Computed values

When CuSc6Sb2 (space group P-62m) is calculated with r²SCAN, the ratio of absorption cross-section to particle volume for a small sphere suspended in water at wavelengths of 400 to 700 nm is 18 μm²/μm³ and the ratio of absorption cross-section to particle volume for a small sphere suspended in water at wavelengths of 700 to 1350 nm is 6.4 μm²/μm³.